Calculated properties

Within RPBE on rescaled r2SCAN geometries, a suspended (110)-oriented film, 1.81 nm in thickness, of MoSi2 (I4/mmm) (8 atomic layers, with 5.6 F atoms/nm² adsorbed in an ordered layer on the top face, 300 K, current along [1-1-1]) (remark: not checked against measurements) is found to have a ballistic electrical conductance per unit width with a rigid -0.2 eV shift of the Fermi level of 8.31 G₀/nm, a ballistic electrical conductance per unit width with a rigid -0.1 eV shift of the Fermi level of 7.12 G₀/nm, a ballistic electrical conductance per unit width with a rigid +0.1 eV shift of the Fermi level of 5.23 G₀/nm and a ballistic electrical conductance per unit width with a rigid +0.2 eV shift of the Fermi level of 5.43 G₀/nm.